Computed values

We ran DD-RSH-CAM on C-site Si in B$_{4}$C (Cm) (on the 2a site with 6 B neighbours at a mean 1.74 Å) and found that its distance from the Si atom to its nearest neighbour, B (charge 0) is 1.82 Å, its displacement of the Si atom from the lattice site (charge 0) is 0.19 Å, its distance from the Si atom to its nearest neighbour, B (charge -2) is 1.87 Å and its displacement of the Si atom from the lattice site (charge -2) is 0.35 Å. When an unsupported 6-cation-layer (100) slab cleaved from ferroelectric o-HfO$_{2}$ (Pca21) (polar axis c, 1×2 cell, bare) is calculated with r²SCAN+rVV10 (remark: the same calculation in HSE06 missed its lab check; the k-mesh can miss a band edge), the ionisation energy (from the bulk band edge, mean of both faces) is 8.03 eV. We ran scalar-relativistic MP2 on the S + Pt system (two neutral atoms in free space) (lowest electronic state found, relative to the separate atoms) (remark: not checked against measurements; lacks spin-orbit coupling, which matters here) and found that its interaction energy (1.6 Å apart) is 0.973 eV, its interaction energy (1.8 Å apart) is -3.583 eV and its interaction energy (2 Å apart) is -4.600 eV. We ran PBE0-D3(BJ)//ωB97X-D3(BJ) on the electron-induced cleavage of a free Co(SiCl$_{3}$)(CO)$_{4}$ molecule into neutral Co(CO)$_{4}$, the SiCl$_{3}$⁺ fragment ion and 2 outgoing electrons (remark: not checked against measurements; the double hybrid and the other functionals disagree) and found that its thermochemical threshold energy at 0 K is 10.40 eV. When the reaction GeH4(g) → GeH3* + H* (dissociative adsorption) at the two atoms of one dimer (bare Si and bare Si) on otherwise H-covered Si(001)-2×1 (2.36 nm² cell) is calculated with transition-state theory on HSE06-D3(BJ)//r²SCAN+rVV10 with a ωB97M-V cluster correction (remark: r2SCAN+rVV10 missed its lab check on barriers), the log10 of the rate constant of crossing the barrier in s⁻¹ (from the adsorbed state, 800 °C) is 10.2 and the log10 of the rate constant of crossing the barrier in s⁻¹ (from the adsorbed state, 1000 °C) is 10.5. We ran r²SCAN+rVV10 on tetragonal (P42/nmc) Hf0.5Zr0.5O2 with Ti on 6.25% of the cation sites (clamped to the polar phase's (001) plane at +1% biaxial strain, in its own lowest orientation, one quasi-random Hf15Zr15Ti2O64 cell) (remark: the tetragonal cell is distorted, and is tetragonal only on average) and found that its effective coordination number of Ti is 4.5, its mean bond length of Ti is 1.896 Å, its effective coordination number of Hf is 6.1, its mean bond length of Hf is 2.113 Å, its effective coordination number of Zr is 6.4 and its mean bond length of Zr is 2.140 Å. When a-In-Ga-Zn-O (In:Ga:Zn = 2:3:1) containing an O_i defect (at a site where it rests at charge 0 as a peroxide ion, with O bonded to Ga at 1.95 Å, In at 2.11 Å, and O bonded to Ga at 2.09 Å, In at 2.17 Å, In at 2.27 Å) is calculated with HISS (remark: a learned potential made the glass; not checked against measurements, and a related check on crystals missed; one site in one model), the transition level below conduction band (0/-2) is 1.60 eV and the transition level above valence band (0/-2) is 2.10 eV. We ran r²SCAN on the H interstitial in wurtzite AlN (charge -1, C3v symmetry, atom: the defect's H, with 3 Al as neighbours) and found that its on-site force constant (stiffest axis, with all other atoms held) is 10.6 eV/Å², its on-site force constant (middle axis, with all other atoms held) is 10.6 eV/Å², its on-site force constant (softest axis, with all other atoms held) is 6.83 eV/Å² and its harmonic zero-point energy with H less that with D is 85 meV. We ran HSE on wurtzite AlN with B on 20.8% of the cation sites (stress-free, one quasi-random Al38B10N48 cell) (remark: the same calculation in r2SCAN+rVV10 missed its lab check) and found that its electromechanical coupling kt² is 3.4 %. We ran HSE06-D3(BJ)//r²SCAN+rVV10 on the reaction In* + 3 HCl(g) + 2 CO(g) → In vacancy holding 3 H + InCl3(CO)2(g) at a top In atom (originally bonded to 5 O) on pristine bixbyite In$_{2}$O$_{3}$(111) surface (1.78 nm² cell) (remark: not checked against measurements) and found that its overall reaction energy per atom removed is -2.09 eV. We ran r²SCAN on near-interfacial V_O in an amorphous Al$_{2}$O$_{3}$/InGaZn$_{4}$O$_{7}$ bilayer, both layers amorphous (2.2 Å into the amorphous InGaZn4O7 from interface 1, at a site bonded to 4 Zn) (remark: one site in one model; a metastable level in HSE06; the glass itself may hold the carrier; the same calculation in HSE06 missed its lab check) and found that its transition level above valence band of amorphous InGaZn4O7 (+1/0) is 0.71 eV. We ran LAK + Landauer transport on S at the Σ7(321)[$\bar{1}$11] symmetric tilt GB in fcc Cu (substituting for Cu, 1.05 solute atoms per nm²) (remark: the same calculation in r2SCAN missed its lab check on pure metals' clean boundaries; may not be converged) and found that its specific resistance added to the clean boundary's is 0.125 fΩ m², its specific resistance is 0.288 fΩ m², its mean electron reflection probability is 24.7 % and its Landauer conductance per area is 0.8596 ×10¹⁵ S/m². We ran r²SCAN+rVV10//rev-vdW-DF2 on NH$_{2}$* on Rh(111) at an acac precoverage of 1.9 nm⁻² (1.57 nm² cell, acac: acetylacetonate) (remark: the same calculation in rev-vdW-DF2 missed its lab check on clean surfaces; the slab's lower magnetic state isn't used) and found that its formation energy (against NH3(g) and H2(g)) is -0.61 eV. When TiO$_{2}$ (anatase, 8 f.u.) with La on 1 of the Ti sites and F on 1 of the O sites (lowest arrangement found, stress-free, space group Cm, the ideal anatase cell's axes a ≤ b) is calculated with LDA (remark: not checked against measurements; functionals give different space groups; includes local shifts around the defects), the mean polar displacement of Ti along a is 0.030 Å, the mean polar displacement of Ti along b is 0.000 Å and the mean polar displacement of Ti along c is 0.070 Å. When the elementary step CHCHCHCHC(C)O* + * → CCHCHCHC(C)O* + H* on Ir(211) is calculated with r²SCAN+rVV10//rev-vdW-DF2 (remark: not checked against measurements), the reaction energy (each species adsorbed separately) is -0.14 eV. We ran transition-state theory on optB88-vdW//r²SCAN+rVV10 on the reaction O-H* + MoF6 → O-MoF5* + HF at a full inhibitor layer of bis(dimethylamino)dimethylsilane (bound by SiMe2(NMe2)2 + H* → SiC4H12N* + C2H7N; 2.1 per nm²), less one molecule per cell, on a-SiO$_{2}$ slab with 4.1 surface OH per nm² (1.45 nm² cell, gas at 10 Pa) (remark: not checked against measurements; its electronic state is in doubt; one patch of a glass that a learned potential made; the reference layer relaxed to a lower form; the slab has a lower form; with estimated vibrations) and found that its Arrhenius activation energy of the reaction from the adsorbed state (400 °C) is 1.01 eV and its log10 of the rate constant of the reaction from the adsorbed state in s⁻¹ (400 °C) is 4.4. When a Ga atom (bonded to 4 O at 1.83 to 1.87 Å) in amorphous InGaZnO4 (cooled at 270 K/ps) (defect-free, quenched sample 7) is calculated with r²SCAN with semicore states (remark: such values missed their lab check; a learned potential made the glass), the quadrupole coupling C_Q of ⁷¹Ga is -10.0 MHz. We ran r²SCAN+rVV10 on (cyclopentadienyl)tris(dimethylamido)hafnium adsorbed on a full inhibitor layer of benzenethiol (bound by PhSH + NH2* → C6H5S* + NH3; 3.4 per nm²), less one molecule per cell, on a-Si$_{3}$N$_{4}$ with an areal density of 4.3 per nm² for NH$_{2}$ and 4.3 per nm² for NH (1.16 nm² cell) (remark: not checked against measurements; one patch of a glass that a learned potential made; the slab has a lower form) and found that its molecular adsorption energy (negative if bound) is -0.87 eV. We ran LAK on an O vacancy in a stack of amorphous Al2O3 between TaN(001) electrodes (5.2 Å from the electrode's outer plane at interface 1, in the amorphous Al2O3, at a site bonded to 3 Al, 8.0×10¹³ per cm²) (remark: one site in one model; includes a wider rearrangement of the stack; not checked against measurements) and found that its formation energy at the electrode's Fermi level (against O2 molecules) is 5.45 eV and its energy to move this site's O to the nearer interface (negative if favourable) is 0.05 eV. When the N interstitial in 3C-SiC (F$\bar{4}$3m) (3C polytype, charge 0, spin 1/2, about C2v symmetry, nucleus: C with 1 N at 1.38 Å and 2 Si at 1.79 Å, with the most spin) is calculated with r²SCAN on HSE06 geometries (remark: in a test radical the isotropic part was over 25% off the all-electron value), the isotropic ¹³C hyperfine coupling a is 119 MHz and the axial ¹³C hyperfine coupling b (A∥ = a + 2b) is 68.9 MHz. When the fourth transition state in the aqueous cleavage of the Si-O bond of SiF3-OB(OH)2 (a cluster model of borosilicate glass) by water (helped by H3PO4) (3 further explicit waters, etchant at 1 mol/L, associative path; at this point: Si-O breaks) is calculated with B3LYP-D4/C-PCM, the Si-O distance (bond to the leaving group) is 2.184 Å and the magnitude of the imaginary frequency is 140 cm-1. When the reaction Mo((CH3)3CN)2(N(CH3)2)2* → Mo((CH3)3CN)2(CH3NCH2)(N(CH3)2)* + H* on Mo(110) precovered with 2.3 (CH3)3CN per nm² (1.75 nm² cell) is calculated with optB88-vdW//rev-vdW-DF2 (remark: the same calculation in rev-vdW-DF2 missed its lab check on clean surfaces' barriers), the activation barrier from the adsorbed reactant is 0.43 eV, the energy of the transition state relative to the gas-phase reactant is -1.30 eV and the energy of the transition state less that on the clean surface, both relative to the gas is 2.90 eV. When the Si-H pair (Si$_\text{Al}$–H$_\text{i}$) in alpha-Al$_{2}$O$_{3}$ (charge -1, C3 symmetry, local vibrational mode: the 2nd highest of 2, a bend or wag of H across its bonds to Si and Al, 2-fold degenerate) is calculated with r²SCAN, the share of the mode's kinetic energy (on the defect's H) is 0.94. When the reaction HfCl4 → HfCl3* + Cl* on H/Ru(0001) (θ = 1 ML, fcc hollows) (1.01 nm² cell) is calculated with RPBE//r²SCAN+rVV10 (remark: r2SCAN+rVV10 missed its lab check on barriers), the activation barrier (from the adsorbed state) is 1.84 eV and the transition-state energy (relative to the separated reactants) is 2.11 eV. We ran transition-state theory on rev-vdW-DF2//r²SCAN+rVV10 on the reaction C2H5O* + H2 → EtOH + H* at a full inhibitor layer of ethanol (bound by EtOH + OH* → C2H5O* + H2O; 5.6 per nm²) on Cu2O(100) with 5.6 bridging OH per nm² (a model of copper's native oxide) (1.43 nm² cell, gas at 10 Pa) (remark: r2SCAN+rVV10 missed its lab check on layers' densities and losses) and found that its log10 of the net rate per site in s⁻¹, ignoring competing reactions (150 °C) is -11.6, its log10 of the net rate per site in s⁻¹, ignoring competing reactions (250 °C) is -8.9, its log10 of the net rate per site in s⁻¹, ignoring competing reactions (350 °C) is -7.0 and its log10 of the net rate per site in s⁻¹, ignoring competing reactions (450 °C) is -5.6. When the short-circuited Au/BaTiO$_{3}$/Au heterostructure (tetragonal P4mm film, all layers (001)-oriented) (16 cation planes thick, ending in TiO2 below and BaO above, fcc Au strained to fit the film, abrupt single-domain model, polarized toward the top interface, at the interface that the polarization points toward) is calculated with r²SCAN+rVV10 (remark: not checked against measurements), the areal density of contacts from the film's Ba to the electrode's Au is 31.8 per nm², the shortest length of contacts from the film's Ba to the electrode's Au is 3.26 Å and the mean length of contacts from the film's Ba to the electrode's Au is 4.02 Å. We ran LAK on r²SCAN geometries on a Ga atom (bonded to 4 O; 2.81 Å from the defect) at an O vacancy holding two H (charge 0; as two H on metals; the missing O was bonded to 3 In and 1 Ga; nearest metals In at 2.2 Å, In at 2.2 Å, In at 2.2 Å, Ga at 2.3 Å and In at 3.1 Å) in amorphous In-Ga-Zn oxide (In:Ga:Zn = 4:1:1) (remark: such values missed their lab check; a learned potential made the glass) and found that its quadrupole coupling C_Q of ⁷¹Ga is 12.6 MHz. When thermal ALD of RhSi on Si-terminated MnP-type RhSi(011) (axes b < a < c) from Rh(acac)(CO)2, then SiH4, then H2 (doses: 10 Pa for 2 s then 100 Pa for 10 s then 100 Pa for 10 s, with 5 s purges, acac: acetylacetonate) is calculated with a mean-field microkinetic model on optB88-vdW//rev-vdW-DF2 (worse than guessing on published processes) (remark: this model missed its lab check; growth from the precursor alone may be false; the precursor already loosens a ligand as it lands; the model has no sink for the precursor's carbon, so any that stays limits growth; no growth of RhSi, with solid SiO2 favoured; that may be false, as this functional puts deposition too far uphill; not yet steady), the net Rh growth per cycle (100 °C) is 0.020 atoms/nm² and the net Si growth per cycle (100 °C) is 0.027 atoms/nm². When gaseous AgMe⁺ (doublet, cation of: methylsilver) is calculated with ωB97X-D3(BJ), the Ag-C distance is 2.277 Å. When an isolated pair of neutral Zn and Tc atoms (lowest electronic state found, classical scattering by the repulsive part of the potential, by centre-of-mass energy) is calculated with scalar-relativistic LDA (remark: not checked against measurements), the momentum-transfer cross section (at 100 eV) is 4.07 Å², the momentum-transfer cross section (at 300 eV) is 2.54 Å², the momentum-transfer cross section (at 1000 eV) is 1.41 Å² and the momentum-transfer cross section (at 3000 eV) is 0.769 Å². We ran ωB97M(2)//PBE0-D3(BJ) on the gas-phase reaction ZnMe(SiMe3) → ZnMe + SiMe3 and found that its bond dissociation enthalpy at 298 K is 286.4 kJ/mol. We ran r²SCAN+rVV10 on a slab model of the monoclinic ZrO$_{2}$ ($\bar{1}$01) surface (P21/c, free-standing, 8 cation layers) (with 1 × (O replaced by 2 Cl) on each face per 35 Å² cell) (remark: not checked against measurements) and found that its mean cation Bader charge in cation layer 1 (counted from the surface, mean of both faces) is 2.60 e, its mean cation Bader charge in cation layer 2 (counted from the surface, mean of both faces) is 2.68 e, its mean cation Bader charge in cation layer 3 (counted from the surface, mean of both faces) is 2.67 e and its mean cation Bader charge in cation layer 4 (counted from the surface, mean of both faces) is 2.67 e.